cubic Ba2TbSbO6 (110) surface (Fm-3m), slab thickness = 6.0 Å by hybrid DFT (HSE06) → calculated band-gap energy 3.06 eV
orthorhombic Ga3NP2 (010) surface (Imm2), slab thickness = 10.9 Å by HSEsol → calculated band-gap energy 1.10 eV
orthorhombic RuPN (Pmn21) by DFT (r2SCAN) (remark: doubtful: the gap is so narrow that the bands may be crossed or inverted) → calculated band-gap energy 0.05 eV
orthorhombic Ga3NPAs (010) surface (Imm2), slab thickness = 7.4 Å by HSEsol → calculated band-gap energy 0.73 eV